Simulation summary

We ran r2SCAN on the (011̄8) facet of ordered In₀.₈₇₅Ga₀.₁₂₅Se [R3m, no. 160] (remark: may be polar) and found that its surface energy is 0.37 J/m2.
When the (103) surface of Sc2RuAl [P4/mmm] is calculated with r2SCAN (remark: perhaps lowered by a distortion), the surface energy is 1.72 J/m2.
We ran r²SCAN+rVV10 on the (0001) facet of Sn₃Sb₄ [R3̄m, no. 166] and found that its surface energy is 0.45 J/m2.
When the (100) facet of Ir₂SnSb₄Te [Pnnm, no. 58] is calculated with r2SCAN, the surface energy is 0.97 J/m2.
We ran r2SCAN on the (101̄2) facet of ordered Hg₀.₅Cd₀.₅Te [P3m1, no. 156] and found that its surface energy is 0.27 J/m2.
When the (301) facet of TaReB [Pmma, no. 51] is calculated with r2SCAN, the surface energy is 3.66 J/m2.
When the (0001) facet of ordered Ge₃Sb₁.₅As₀.₅ [R3m, no. 160] is calculated with r²SCAN+rVV10, the surface energy is 0.16 J/m2.
When the (010) facet of HgSb₂ [Pna2₁, no. 33] is calculated with r2SCAN, the surface energy is 0.25 J/m2.
We ran r²SCAN+U on the (110) facet of Cu₂Pa₄O₁₁ [C2/c, no. 15] and found that its surface energy is 0.97 J/m2.
We ran PBEsol on the (331) facet of LiNi₂Be [Fm3̄m, no. 225] (ISPIN = 1) and found that its surface energy is 1.91 J/m2.
We ran r2SCAN on the (101) facet of ordered KGa₀.₅Al₀.₅Sn₂ [P2₁, no. 4] and found that its surface energy is 0.45 J/m2.
When the (001) facet of Cs₄KSiBiAs₂ [P2₁/m, no. 11] is calculated with r2SCAN, the surface energy is 0.14 J/m2.
When the (121̄) facet of Bi₄As₄O₁₁S [Pc, no. 7] is calculated with r²SCAN+D4, the surface energy is 0.55 J/m2.
When the (100) facet of CsZr₂Ti₃NbO₁₃ [P1̄, no. 2] is calculated with r2SCAN, the surface energy is 0.13 J/m2.
We ran r²SCAN+U on the (112̄0) facet of BeNiO₂ [P3m1, no. 156] (remark: perhaps lowered by a distortion) and found that its surface energy is 1.15 J/m2.
We ran r2SCAN on the (113) facet of Sc₃MgAl₇Ge [Pmmm, no. 47] and found that its surface energy is 1.19 J/m2.
We ran r2SCAN on the (100) facet of LaY₃Rh₃PtSbTe₃ [Amm2, no. 38] (remark: may be polar) and found that its surface energy is 1.00 J/m2.
We ran r²SCAN+rVV10 on the (01-12) surface of K2BaMo2O8 [R-3m] and found that its surface energy is 0.52 J/m2.
When the (011̄4) facet of Mg₆SnO₃ [P3̄m1, no. 164] is calculated with r2SCAN, the surface energy is 0.54 J/m2.
When the (0001) facet of Nd₄Ti₃O₁₂ [R3̄, no. 148] is calculated with r2SCAN, the surface energy is 1.06 J/m2.
When the (021) facet of SrLaNb₂O₃N₃ [Pm, no. 6] is calculated with r2SCAN, the surface energy is 1.31 J/m2.
We ran r2SCAN on the (10-12) surface of LiLuMo3O8 [P63mc] (remark: may be polar) and found that its surface energy is 1.52 J/m2.
When the (110) facet of BeGeN₂ [Pmc2₁, no. 26] is calculated with r2SCAN, the surface energy is 2.45 J/m2.
When the (101̄1) facet of Tc₂Ru₃C [P6̄m2, no. 187] is calculated with r2SCAN, the surface energy is 3.24 J/m2.
When the (110) facet of Nd₂BiO [P4/nmm, no. 129] is calculated with r2SCAN, the surface energy is 0.83 J/m2.
We ran r2SCAN on the (101) surface of RhGa8 [I4/mcm] and found that its surface energy is 0.77 J/m2.
We ran r2SCAN on the (010) facet of YTaB₄ [Pbam, no. 55] and found that its surface energy is 2.58 J/m2.
We ran r2SCAN on the (111̄) facet of La₃Ti₂Ge₄N₁₁ [Pc, no. 7] and found that its surface energy is 1.39 J/m2.
We ran r²SCAN+rVV10 on the (101̄4) facet of Pd₂Pb₅Te₂ [R3̄m, no. 166] and found that its surface energy is 0.55 J/m2.
When the (111) facet of Zr₃CdO [Pm3̄m, no. 221] is calculated with r2SCAN, the surface energy is 1.51 J/m2.
We ran r²SCAN+rVV10 on the (10-1) surface of Gd2RhIrB4 [P21/m] and found that its surface energy is 2.14 J/m2.
We ran r²SCAN+rVV10 on the (100) surface of LiBaAgSiTe4 [I-4] and found that its surface energy is 0.39 J/m2.